DFT results

Task: estimate the r2SCAN+rVV10 result for Fm-3m NbN(100) on Pnma PbCl2(001), fit 3.
Answer: closest atomic contact across the interface 2.60 angstrom and interfacial dipole energy -0.648 eV

Q: What does r2SCAN+rVV10 give for cubic Au (100) on top of cubic Na3OCl (100), fit 2?
A: The closest atomic contact across the interface is 2.25 angstrom and the interfacial dipole energy is 1.78 eV.

Task: estimate the r2SCAN+rVV10 result for R-3m Bi4Se3(0001) on R-3 CaSnO3(0001).
Answer: closest atomic contact across the interface 3.08 angstrom and interfacial dipole energy 0.935 eV

Task: estimate the r2SCAN+rVV10 result for cubic ThTe (110) on top of hexagonal InN (10-10).
Answer: closest atomic contact across the interface 2.22 angstrom and interfacial dipole energy -1.53 eV